Calculations on B for Si in plane 3 (site 1, with 4 Si as neighbours) at a contact of amorphous Ti0.50Si0.50 on Si, wide sample 1 with r2SCAN (VASP, unrelaxed) yield a segregation energy relative to the bulk of -0.93 eV and a change in n-type Schottky barrier height of 0.180 eV. With HSE06 + SOC, we obtain for P for Si in plane 3 (site 4, with 4 Si as neighbours) at a contact of amorphous Ti0.50Si0.50 on Si, sample 14 a segregation energy relative to the bulk of -0.91 eV and a change in n-type Schottky barrier height of -0.108 eV. With HSE06 + SOC, we obtain for As substituting for Si in plane 3 (site 4, 4 Si neighbors) at the a-Ti0.50Si0.50/Si interface, sample 15 a segregation energy relative to the bulk of -0.64 eV and a change in n-type Schottky barrier height of -0.544 eV. With HSE06 + SOC, we obtain for the arsenic dopant replacing germanium at site 3 of atomic plane 5 (coordinated by 3 Ge and 1 Si) at the interface between Si0.5Ge0.5 and amorphous Ti0.50(Si,Ge)0.50, sample 9 a segregation energy relative to the bulk of -0.34 eV and a change in n-type Schottky barrier height of -0.920 eV. With HSE06 + SOC, we obtain for Sn substituting for Si in plane 4 (site 1, 4 Si neighbors) at the a-Hf0.50Si0.50/Si interface, sample 2 a segregation energy relative to the bulk of 0.1 eV and a change in n-type Schottky barrier height of 0.072 eV. Calculations on the phosphorus dopant replacing silicon at site 3 of plane 2, next to 1 Ti, 2 Ge and 2 Si atoms, at the interface between Si0.5Ge0.5 and amorphous Ti0.62(Si,Ge)0.38 (sample 2) with HSE06 (VASP, unrelaxed, k points: 2) yield a segregation energy relative to the bulk of -0.55 eV and a change in n-type Schottky barrier height of -0.260 eV. Calculations on the in-film S-on-Si substitution with 2 Ti and 4 Si neighbours at the a-Ti0.50Si0.50-on-Si contact (site 1, wide sample 4) with r2SCAN (our DFT code, on VASP's structure, force limit: 0.015, k points: 3) yield a segregation energy relative to the bulk of -3.17 eV and a change in n-type Schottky barrier height of 0.083 eV. With HSE06 + SOC, we obtain for the Se-for-Si substitution in layer 4 of wide a-Ti0.50(Si,Ge)0.50/Si0.5Ge0.5 interface sample 3 (site 3, NN: 2 Ge + 2 Si) a segregation energy relative to the bulk of -1.30 eV and a change in n-type Schottky barrier height of -0.520 eV. Calculations on substitutional B on Ge site 5 in plane 1 of the Si0.5Ge0.5/amorphous Ti0.50(Si,Ge)0.50 interface (4 Ti and 2 Ge neighbors, wide sample 9) with HSE06 (our DFT code, unrelaxed) yield a segregation energy relative to the bulk of -0.25 eV and a change in n-type Schottky barrier height of 0.038 eV. Calculations on the Ga-for-Si substitution in layer 2 of wide a-Ti0.50(Si,Ge)0.50/Si0.5Ge0.5 interface sample 6 (site 3, NN: 2 Ge + 2 Si) with HSE06 (VASP, unrelaxed) yield a segregation energy relative to the bulk of -0.42 eV and a change in n-type Schottky barrier height of 0.254 eV. With r2SCAN (our DFT code, on VASP's structure, k points: 4), we obtain for the Si/amorphous Ti0.33Si0.67 interface (sample 4) with Ga in place of Si at site 3 of layer 1 (neighboring atoms: 1 Ti and 3 Si) a segregation energy relative to the bulk of -0.97 eV and a change in n-type Schottky barrier height of 0.150 eV. Calculations on Al for Si in plane 1 (site 3, with 4 Ti and 2 Si as neighbours) at a contact of amorphous Ti0.50Si0.50 on Si, sample 6 with HSE06 (VASP, unrelaxed) yield a segregation energy relative to the bulk of -1.04 eV and a change in n-type Schottky barrier height of 0.170 eV. With r2SCAN (VASP, unrelaxed, spin orbit: False), we obtain for Sb substituting for Si in plane 1 (site 1, 4 Si neighbors) at the a-Ti0.50Si0.50/Si interface, sample 20 a segregation energy relative to the bulk of -0.57 eV and a change in n-type Schottky barrier height of -0.430 eV. With r2SCAN (VASP, unrelaxed, k points: 4), we obtain for S_Si at the a-Ti0.33(Si,Ge)0.67/Si0.5Ge0.5 contact (sample 4, plane 4, site 1, neighbours: 1 Ge, 3 Si) a segregation energy relative to the bulk of -0.4 eV and a change in n-type Schottky barrier height of -0.393 eV. Calculations on P for Ge in plane 3 (site 1, with 4 Ge as neighbours) at a contact of amorphous Ti0.50Ge0.50 on Ge, sample 2 with HSE06 + SOC yield a segregation energy relative to the bulk of -0.74 eV and a change in n-type Schottky barrier height of -0.381 eV. Calculations on the Al_Ge substitutional defect with 1 Ti, 3 Ge and 1 Si nearest neighbors at site 4 in plane 2 of Si0.5Ge0.5/a-Ti0.33(Si,Ge)0.67 interface sample 4 with HSE06 + SOC yield a segregation energy relative to the bulk of -1.11 eV and a change in n-type Schottky barrier height of 0.340 eV.